Computed values

InGaAs2 (I-42m, tetragonal) was studied in DFT-HSE06, where its formation energy equals -0.4 eV per atom. Within PBEsol+D3(BJ), a (100)-oriented Na5InO4 surface (Pmmn, orthorhombic) (11.0 Å thick film) is found to have an ionization energy of 3.6 eV. Within DFT-HSE06, a neutral vacant Si site (next to 1 Ge and 3 Sn) in Sn3Ge4Si5 (Cm, monoclinic) (24-atom cell, chemical potentials of the pure elements) (remark: doubtful: it includes the strain energy of another functional's geometry) is found to have a formation energy of 1.6 eV. Within DFT-r2SCAN, a neutral Fr vacancy in FrNiBr3 (P63/mmc) (30-atom cell) is found to have a net spin moment of the cell of 11 μB and a largest spin moment on one atom of 1.472 μB. Within BEEF-vdW, Au4Cu5Zn (C2/m, monoclinic) is found to have a density of states within about 0.2 eV of the Fermi level of 0.279 states/eV per atom. Within DFT-PBEsol, a (100)-oriented barium copper sulfur fluoride surface (P4/nmm, tetragonal) (16.1 Å thick film) is found to have an electron affinity of 1.7 eV. Within DFT-r2SCAN, VCrIrSi (F-43m, cubic) is found to have a lattice constant a of 5.846 Å. Within DFT-r2SCAN, a Se-for-Ni substitution in nickel orthosilicate spinel (1/8 substitution) is found to have a net spin moment of the cell of 14 μB and a largest spin moment on one atom of 1.696 μB. Within DFT-PBEsol, a neutral I vacancy in PrBi2O4I (P4/mmm) (32-atom cell) is found to have a mean outward shift of the defect site's first shell of neighbours of -0.002 Å and a largest shift of a host atom of 0.028 Å. Within DFT-r2SCAN, a neutral vacant Sb site (site 3 of 7) in Ti4GeSb7 (Pm, monoclinic) (24-atom supercell) is found to have a mean outward shift of the defect site's first shell of neighbours of 0.046 Å and a largest shift of a host atom of 0.171 Å. Within DFT-r2SCAN, the (110) surface of CoPt8 (I4/mmm) (5.8 Å film) is found to have a surface energy of 2.0 J/m². Within DFT-r2SCAN, a Te-for-Cu substitution (site 2 of 2) in kesterite-type copper zinc germanium sulfide (1/8 substitution) is found to have a lattice constant a of 5.376 Å, a lattice constant c of 10.72 Å and a change in volume per atom of 4.492 %. Within PBEsol+DMFT, Ru2AgNi3 (Pm, monoclinic) is found to have a largest lasting moment of a d shell in the paramagnet of 0.419 μB, a largest instantaneous moment of a d shell of 1.604 μB and a mass enhancement of the quasiparticles of 1.605. a (11-20)-oriented Rb2LiIrH6 surface (P-3m1, trigonal) (8.9 Å thick film) was studied in DFT-r2SCAN, where its ionization energy equals 4.2 eV. Within DFT-PBEsol, a neutral vacant Cd site (4-fold site) in Cd2OS (Cmc21, orthorhombic) (32-atom cell, chemical potentials of the pure elements) is found to have a formation energy of 3.8 eV. Within WC, a neutral Hf-on-Zn antisite defect in HfWZn4 (F-43m, cubic) (24-atom supercell) is found to have a density of states within about 0.4 eV of the Fermi level of 0.597 states/eV per atom. Within WC, Co2MgSi (Immm, orthorhombic) is found to have a density of states within about 0.4 eV of the Fermi level of 0.546 states/eV per atom. Within DFT-HSE06, a 2D sheet of SnGeO3 (P21/c, monoclinic) (number of layers: 1) (remark: doubtful: it includes the strain energy of another functional's geometry) is found to have a formation energy of -1.5 eV per atom. Within DFT-HSE06, indium disilicate (C2/m, monoclinic) is found to have a calculated widest gap near the Fermi level of 4.745 eV and a calculated gap between filled and empty levels of 4.745 eV. Cs4CdHgTe4 (I222) was studied in MACE-MPA-0+D3(BJ) (machine-learned potential), where its volume equals 45 Å³ per atom. Within r²SCAN+rVV10, Hf2Ta3Nb2C7 (R-3m) is found to have a density of states within about 0.4 eV of the Fermi level of 0.277 states/eV per atom. a (11-20)-oriented AuSn2Sb surface (R-3m, rhombohedral) (4.2 Å thick film) was studied in DFT-r2SCAN, where its surface energy equals 0.4 J/m². Within r²SCAN+SOC, a (11-20)-oriented cesium dibromoiodide surface (R-3m, rhombohedral) (16.1 Å thick film) (remark: doubtful: it includes the strain energy of another functional's geometry) is found to have a surface energy of 0.1 J/m². Within DFT-r2SCAN, a neutral vacant Sc site in rock salt scandium nitride (in the scandium-rich limit, using a cell of 32 atoms) (remark: doubtful: a missing or small moment may come from starting with too little spin, or none) is found to have a formation energy of 10.2 eV. Within DFT-HSE06, a Se-for-Br substitution (2-fold site) in TlPbBr3 (Cmcm, orthorhombic) (1/18 substitution) is found to have a substitution energy of 2.2 eV. The (100) surface of Zn6S5Se (C2) (11.5 Å film) was studied in DFT-PBEsol, where its surface energy equals 0.5 J/m². a (100)-oriented Cs2HfCl4Br2 surface (C2/m, monoclinic) (6.4 Å thick film) was studied in DFT-HSE06, where its electron affinity equals 1.8 eV. Within DFT-PBEsol, Nb2Pt (I4/mcm, tetragonal) is found to have a density of states within about 0.2 eV of the Fermi level of 0.968 states/eV per atom, a shear modulus (Hill average) of 90.17 GPa, a Young's modulus (Hill average) of 239.0 GPa, an elastic constant C11 of 333.4 GPa, an elastic constant C12 of 194.0 GPa and an elastic constant C13 of 136.1 GPa. Within DFT-r2SCAN, a (11-20)-oriented LaIrSbO6 surface (P312, trigonal) (10.6 Å thick film) is found to have a magnetic moment of 0.1 μB per atom. Within DFT-r2SCAN, a (110)-oriented Ca5Pd4Ag surface (P4/mmm, tetragonal) (7.4 Å thick film) is found to have a mean distance to the nearest neighbour of 2.967 Å, a distance between the film's outermost nuclei of 5.173 Å and a shortest distance between two atoms of 2.845 Å. A neutral S vacancy (site 2 of 2) in MgHgS2 (Pmc21) (32-atom cell) was studied in DFT-HSE06, where its calculated widest gap near the Fermi level equals 2.584 eV and its calculated gap between filled and empty levels equals 2.584 eV. SrAuP (P213, cubic) was studied in SevenNet-0 (machine-learned potential), where its formation energy equals -0.9 eV per atom.